{"formula": "Al2Ga2S5Se", "sg": "C2", "xc": "HSE06", "theoretical Eg (direct) [eV]": 2.328}